Calculated properties

At the r2SCAN meta-GGA level, the Si-As pair (Si(Ga)–As(Ga)) in zinc-blende GaAs (charge +1) (remark: such values missed their lab check; one k-point can split like atoms by about 0.3 eV) shows an As 3d initial-state CLS (binding-energy scale, perfect-crystal reference) of one atom at a distance of 4.5 Å from the defect centre of 0.24 eV.